Simulation summary

Formula  Symmetry  Method  Compression modulus [GPa]
rhombohedral Zr<sub>6</sub>CN<sub>3</sub>  R3  r²SCAN  199
orthorhombic VPd<sub>4</sub>Ag  Pmmm  r²SCAN  164
tetragonal Ca<sub>2</sub>Ni<sub>6</sub>As<sub>5</sub>  I4/mmm  r²SCAN  105
NdMgCu4  #216  r²SCAN  95
BaNi2(PO4)2  R-3  r2SCAN+U  82
hexagonal Mg<sub>15</sub>Mn  P-6m2  r²SCAN  41
trigonal NaBaVF<sub>6</sub>  P312  r2SCAN+U  52
tetragonal YB  P4/mmm  r²SCAN  72
tetragonal Y<sub>2</sub>Pd<sub>9</sub>Zn  P4/mmm  r²SCAN  145
KYHP3O10  P-1  r²SCAN  45
monoclinic Zr<sub>2</sub>TiPd<sub>4</sub>As<sub>4</sub>  Pm  r²SCAN  136
hexagonal YZr<sub>3</sub>  P6<sub>3</sub>/mmc  r²SCAN  77